DFT results

Q: What does DD-PBE0 on HSE06 geometries give for the Ti-Ga pair (TiSi–GaSi) in 4H-SiC (4H polytype, charge 0, spin 1/2, on the hexagonal site of Si and the quasi-cubic site of Si, about Cs symmetry, nucleus: Si with 4 C at 1.86 to 1.89 Å, 1.86 Å from the atom with the most spin, mean of 2 alike) (remark: probably depends on the cell's size)?
A: The spin-up minus spin-down electron count in the atom's Voronoi cell is 0.000 electrons.

Q: What does hybrid DFT (HSE06) give for the Nb-F pair (NbHf–FO) in monoclinic HfO$_2$ (No. 14) (charge -1, spin 1/2, on the O site with 3 Hf at a mean 2.08 Å, about C1 symmetry, nucleus: Hf with 7 O at 2.08 to 2.25 Å, 3.21 Å from the atom with the most spin) (remark: this charge is never the stable one)?
A: The spin-up minus spin-down electron count in the atom's Voronoi cell is -0.064 electrons, the p-orbital spin population in the atom's PAW sphere is -0.001 electrons and the d-projected spin magnetization within the atom's PAW sphere is -0.053 electrons.

Q: What does PBEsol on HSE06 geometries give for the O-Si pair (O$_{\mathrm{i}}$–Si$_{\mathrm{La}}$) in hexagonal La$_2$O$_3$ (charge +2, spin 1/2, about Cs symmetry, nucleus: La with 7 O at 2.33 to 2.69 Å, 3.55 Å from the atom with the most spin)?
A: The spin-up minus spin-down electron count in the atom's Voronoi cell is 0.009 electrons.

Q: What does hybrid DFT (HSE06) give for Ge on Si's site next to interstitial Na in α-quartz SiO2 (P3221) (charge 0, spin 1/2, about C1 symmetry, nucleus: Si with 4 O at 1.60 to 1.63 Å, 3.06 Å from the atom with the most spin) (remark: this charge is never the stable one)?
A: The spin-up minus spin-down electron count in the atom's Voronoi cell is 0.002 electrons, the s-orbital spin population in the atom's PAW sphere is -0.001 electrons, the p-orbital spin population in the atom's PAW sphere is -0.001 electrons and the d-projected spin magnetization within the atom's PAW sphere is 0.001 electrons.

Task: estimate the DD-PBE0 on HSE06 geometries result for the N-Al pair (NO–AlZr) in ordered Hf$_{0.5}$Zr$_{0.5}$O$_2$ (No. 7) (polar orthorhombic phase, Hf and Zr in alternate (001) planes, charge +1, spin 1/2, on the O site with 1 Hf and 2 Zr at a mean 2.11 Å, about C1 symmetry, nucleus: Hf with 6 O at 2.03 to 2.20 Å and 1 N at 2.34 Å, 2.34 Å from the atom with the most spin).
Answer: spin-up minus spin-down electron count in the atom's Voronoi cell -0.008 electrons

Task: estimate the PBEsol on HSE06 geometries result for the Zn-Ta pair (ZnSn–TaSn) in rutile SnO$_2$ (charge 0, spin 1/2, about Cs symmetry, nucleus: Ta with 6 O at 1.86 to 2.09 Å, part of the defect, 4.92 Å from the atom with the most spin).
Answer: spin-up minus spin-down electron count in the atom's Voronoi cell -0.001 electrons

Q: What does r2SCAN on HSE06 geometries give for Al on Si's site next to Al on Si's site in Si2N2O (Cmc21) (charge 0, spin 1, about C1 symmetry, nucleus: Si with 1 O at 1.61 Å and 3 N at 1.70 to 1.76 Å, 4.35 Å from the atom with the most spin)?
A: The spin-up minus spin-down electron count in the atom's Voronoi cell is -0.007 electrons.

Task: estimate the PBEsol on HSE06 geometries result for the Li-Au pair (Li$_{\mathrm{i}}$–Au$_{\mathrm{Si}}$) in Si (charge 0, spin 1, about C3v symmetry, nucleus: Si with 4 Si at 2.33 to 2.35 Å, 6.11 Å from the atom with the most spin, mean of 3 alike) (remark: the ground state is unsure).
Answer: spin-up minus spin-down electron count in the atom's Voronoi cell 0.022 electrons

Task: estimate the r2SCAN on HSE06 geometries result for the S-Ga pair (SGe–GaGe) in Ge (at the measured lattice, charge 0, spin 1/2, about C3v symmetry, nucleus: Ge with 4 Ge at 2.45 Å, 6.11 Å from the atom with the most spin, mean of 6 alike) (remark: the cell is far too small for this state; sensitive to the k-mesh).
Answer: spin-up minus spin-down electron count in the atom's Voronoi cell 0.013 electrons

Task: estimate the r2SCAN on HSE06 geometries result for the O-O pair (OP–OP) in In1 P1 (charge +1, spin 1/2, about Cs symmetry, nucleus: P with 4 In at 2.56 to 2.57 Å, 6.65 Å from the atom with the most spin, mean of 2 alike) (remark: this charge is never the stable one).
Answer: spin-up minus spin-down electron count in the atom's Voronoi cell 0.012 electrons

Q: What does r2SCAN on HSE06 geometries give for the H-Si pair (H$_{\mathrm{i}}$–Si$_{\mathrm{Ga}}$) in Ga1 P1 (charge +1, spin 1/2, about C3v symmetry, nucleus: Ga with 4 P at 2.35 to 2.36 Å, 5.68 Å from the atom with the most spin, mean of 3 alike) (remark: this charge is never the stable one)?
A: The spin-up minus spin-down electron count in the atom's Voronoi cell is 0.008 electrons.

Task: estimate the hybrid DFT (HSE06) result for Rh on Ti's site in rutile TiO2 (P42/mnm) (charge +2, spin 3/2, about C2 symmetry, nucleus: Rh with 6 O at 1.82 to 1.97 Å, part of the defect and with the most spin) (remark: the ground state is unsure).
Answer: spin-up minus spin-down electron count in the atom's Voronoi cell 1.306 electrons, s-orbital spin population in the atom's PAW sphere 0.003 electrons, p-orbital spin population in the atom's PAW sphere -0.003 electrons and d-projected spin magnetization within the atom's PAW sphere 1.301 electrons

Q: What does r2SCAN on HSE06 geometries give for vanadium (V, which isn't a vacancy) on Al's site in wurtzite AlN (P63mc) (charge -1, spin 3/2, about C1 symmetry, nucleus: Al with 4 N at 1.86 to 1.91 Å, 3.03 Å from the atom with the most spin)?
A: The spin-up minus spin-down electron count in the atom's Voronoi cell is 0.007 electrons.

Task: estimate the DD-PBE0 on HSE06 geometries result for Al on Si's site next to Al on Si's site in beta-Si3N4 (P63/m) (charge -1, spin 1/2, about Cs symmetry, nucleus: Si with 4 N at 1.72 to 1.73 Å, 1.73 Å from the atom with the most spin).
Answer: spin-up minus spin-down electron count in the atom's Voronoi cell 0.006 electrons

Q: What does r2SCAN on HSE06 geometries give for vanadium (V, which isn't a vacancy) on Ga's site in zinc-blende GaAs (F-43m) (charge -1, spin 3/2, about C3v symmetry, nucleus: V with 4 As at 2.50 to 2.51 Å, part of the defect and with the most spin)?
A: The spin-up minus spin-down electron count in the atom's Voronoi cell is 2.677 electrons.

Q: What does hybrid DFT (HSE06) give for Mg-site Zn (ZnMg) in Mg1 O1 (charge +1, spin 1/2, about D2h symmetry, nucleus: Mg with 6 O at 2.07 to 2.13 Å, 2.13 Å from the atom with the most spin, mean of 4 alike)?
A: The spin-up minus spin-down electron count in the atom's Voronoi cell is -0.003 electrons and the p-orbital spin population in the atom's PAW sphere is -0.001 electrons.

Q: What does r2SCAN on HSE06 geometries give for the H-Ta pair (H$_{\mathrm{i}}$–Ta$_{\mathrm{Zr}}$) in monoclinic ZrO$_2$ (charge -1, spin 1/2, about C1 symmetry, nucleus: Ta with 1 H at 1.81 Å and 7 O at 2.07 to 2.32 Å, part of the defect and with the most spin)?
A: The spin-up minus spin-down electron count in the atom's Voronoi cell is 0.619 electrons.

Q: What does DD-PBE0 on HSE06 geometries give for Al-site Ru (RuAl) in alpha-Al$_2$O$_3$ (No. 167) (charge -2, spin 1/2, about C1 symmetry, nucleus: Ru with 6 O at 2.10 to 2.30 Å, part of the defect and with the most spin) (remark: this charge is never the stable one)?
A: The spin-up minus spin-down electron count in the atom's Voronoi cell is 0.820 electrons.

Task: estimate the hybrid DFT (HSE06) result for Zr-site La (LaZr) in tetragonal O4 Si1 Zr1 (No. 141) (charge 0, spin 1/2, about C1 symmetry, nucleus: Si with 4 O at 1.61 to 1.66 Å, 2.86 Å from the atom with the most spin) (remark: the defect's images may have set the spin's place).
Answer: spin-up minus spin-down electron count in the atom's Voronoi cell -0.004 electrons, s-orbital spin population in the atom's PAW sphere -0.002 electrons and p-orbital spin population in the atom's PAW sphere -0.003 electrons

Q: What does hybrid DFT (HSE06) give for the vacancy-Ga pair (VSi–GaSi) in zinc-blende Si$_{0.5}$Ge$_{0.5}$ (an ordered alloy, charge 0, spin 1/2, about C1 symmetry, nucleus: Si with 4 Ge at 2.39 to 2.42 Å, 6.0 Å from the atom with the most spin)?
A: The spin-up minus spin-down electron count in the atom's Voronoi cell is 0.026 electrons, the s-orbital spin population in the atom's PAW sphere is 0.002 electrons and the p-orbital spin population in the atom's PAW sphere is 0.011 electrons.